Computed values

Q: What does TASK on r²SCAN geometries give for AlSb (space group F-43m) doped with Si to 1.1×10²¹ cm⁻³ (6.25% substitution of Al) (periodic dopant array, charge state q = 0, cell fixed to the undoped r2SCAN+rVV10 lattice, no SOC) (remark: not checked against measurements)?
A: The theoretical centre of gravity of the majority-spin impurity band in the band gap above the top of the valence band is 1.79 eV, the theoretical lower edge of the spin-up (majority) impurity band in the bandgap relative to EV is 1.37 eV, the theoretical majority-spin in-gap impurity band maximum above the valence band edge is 1.92 eV, the occupation of the spin-up (majority) impurity band in the bandgap is 91 %, the Si character of the majority-spin in-gap impurity band is 20 % and the in-gap IB weight on the NN atoms of Si (majority spin, ↑) is 48 %.

Task: estimate the HSE06 result for interstitial Ag in alpha-Al2O3 in R-3c (charge 0, spin 1/2, about C3 symmetry, nucleus: O with 3 Al at 1.80 to 1.90 Å and 1 Ag at 2.22 Å, 2.46 Å from the atom with the most spin, mean of 3 alike) (remark: this charge is never the stable one).
Answer: p contribution to the site's PAW-sphere spin magnetisation 0.074 electrons

Task: estimate the r²SCAN with half a core hole result for the mean spectrum of 8 random O atoms in amorphous In-Ga oxide (In:Ga = 1:5) (defect-free, quenched sample 4, 1 eV broadening, energy scale calibrated to ZnO's measured peak) (remark: such values missed their lab check; a learned potential made the glass).
Answer: oxygen K-edge XAS onset (0.25 Mb cross-section threshold) 532.68 eV, centre of gravity of the oxygen K-edge X-ray absorption spectrum over 528–548 eV 539.38 eV, energy position of peak 1 of 2 in the O K-edge X-ray absorption near-edge structure 535.1 eV and O K-edge absorption peak energy (2nd of 2 peaks) 540.0 eV

Q: What does r²SCAN+rVV10 give for the band of the antisymmetric Si-N stretch of NH bonded to two Si (one mode per cell) at the reacting site after the step N-H* + SiMe3(NMe2) → N-SiMe3* + HNMe2 on NH₂/NH-terminated β-Si₃N₄(101̄0) (4.5 NH₂ nm⁻², 4.5 NH nm⁻²) (computational cell 1.3 nm² in area) (remark: such values missed their lab check in r2SCAN+rVV10; the product may have lower forms)?
A: The harmonic wavenumber is 953 cm^-1 and the ω_harm (D in place of H) is 835 cm^-1.

Task: estimate the HSE06 on r²SCAN geometries result for Zn₂SnO₄ (P₄₁₂₂) with Ce replacing 12.5% of the Zn atoms, i.e. 3.1×10²¹ Ce atoms per cm³ (periodic neutral impurity centers, 4 O in the first coordination shell, pristine r2SCAN lattice vectors, non-SOC calculation) (remark: this method missed its lab check).
Answer: band-filling shift of the absorption edge for as many electrons in the rigid bands of the dopant-free host 1.940 eV, Drude effective mass of the dopant-free host with as many conduction electrons, modelled with rigid bands 0.567 m₀ and unscreened intraband plasma energy ħω_p of the dopant-free host with the Fermi level rigidly shifted to the same electron density 2.74 eV

Task: estimate the rev-vdW-DF2 result for a bilayer of H-WSTe (Te-W-S from the bottom) on H-WSTe (S-W-Te from the bottom) in AbA BaB stacking (sites lettered from the bottom, anions in capitals) (remark: not checked against measurements).
Answer: VB edge position relative to E_vac on the upper side -5.919 eV and conduction band edge Ec relative to the vacuum level on the upper side -4.880 eV

Q: What does RPBE on r²SCAN geometries give for one impact of a neutral 50 eV Ar atom on (0001) surface of α-quartz SiO₂ bearing 9.7 geminal silanols per nm² (incident along the normal, aimed at a point 0.1 Å from the highest Si atom, on a line that passes 1.36 Å from O at the top and 1.42 Å from O 0.2 Å below the top, slab at 0 K) (remark: not checked against measurements; one trajectory, not a mean)?
A: The energy of the relaxed post-impact slab and all outgoing species at rest, relative to the initial slab plus the isolated projectile is 4.27 eV.

Task: estimate the r²SCAN+rVV10 result for the reaction Hf-N + HCl → Hf-Cl + H-N of one molecule with one Hf-N bond in amorphous Hf2Si2O5N2 (at one 2.41 Å bond picked as typical, with the attacked Hf bonded to 5 O and 3 N, and the leaving N to 2 Si and 2 Hf at angles of 90°, 97° and 129° to the bond, in the product) (remark: a learned potential made the glass; other bonds change too; the molecule falls apart with no barrier; the attacked bond doesn't fully break).
Answer: atoms-in-molecules (AIM) charge on the Hf undergoing attack 2.58 e, partial charge (Bader) on the leaving N -1.98 e, QTAIM charge of the molecule's Cl atom -0.69 e and Bader charge of the transferred hydrogen 0.45 e